Computed values

InCu2SeS2 [Cc], Sb atom occupying a Se lattice site, 1 in 6
functional: PET-OMat-S (machine-learned potential)
substitution energy: 1.09 eV

Ag3Zr3S8 [R-3m], Sn atom occupying a Zr lattice site, 1 in 6
functional: r²SCAN+SOC
remark: doubtful: it includes the strain energy of another functional's geometry
substitution energy: 4.09 eV

In2MgSe4 [I-4], I atom occupying a Se lattice site, 1 in 20
functional: DFT (LDA)
substitution energy: 0.61 eV

AlZr3C2 MAX phase, La atom occupying a Zr lattice site (6-fold site), 1 in 24
functional: PET-OMAD-S (machine-learned potential)
substitution energy: 4.64 eV

AlIrFeMn [R3m], Co atom occupying a Fe lattice site, 1 in 8
functional: DFT-r2SCAN
remark: doubtful: it includes the strain energy of another functional's geometry
substitution energy: -0.56 eV

Zr2Hf2N3 [Cm], O atom occupying a N lattice site (site 3 of 6), 1 in 18
functional: DFT-PBEsol
substitution energy: -1.47 eV

ZrBaO3 [I4/mcm], Y atom occupying a Zr lattice site, 1 in 8
functional: r²SCAN+rVV10
substitution energy: 3.30 eV

Ga4BaO7 [C2/c], F atom occupying an O lattice site (site 3 of 4), 1 in 14
functional: SevenNet-l3i5 (machine-learned potential)
substitution energy: 0.44 eV

Ge3Te4 [R-3m], Pb atom occupying a Ge lattice site (site 1 of 2), 1 in 12
functional: rVV10
substitution energy: -0.15 eV

Ga6In2AsSb7 [P1], Sn atom occupying an In lattice site (site 2 of 2), 1 in 6
functional: DFT-r2SCAN
remark: doubtful
substitution energy: 0.79 eV

SnBePAs [Cc], B atom occupying a Be lattice site, 1 in 8
functional: MACE-MPA-0 (machine-learned potential)
substitution energy: 1.16 eV

Hg4S2SeTe [I-42m], Bi atom occupying a Te lattice site, 1 in 4
functional: DFT-r2SCAN
substitution energy: 1.31 eV